DFT results

1. rhombohedral Al4InP2Sb3 [R3m]: DFT (PBEsol) lowest optical-branch frequency at the BZ center (negative for an imaginary mode) 29.76 cm^-1, orientation-averaged phonon thermal conductivity at 300 K 9.679 W/mK, κL perpendicular to c at 300 K 12.90 W/mK, average lattice thermal conductivity of the isotopically pure crystal at 300 K 9.757 W/mK
2. tetragonal Cu2ScLaO2Te2 [P4mm]: TASK harmonic average of the effective mass of holes over crystal directions 0.472 m_0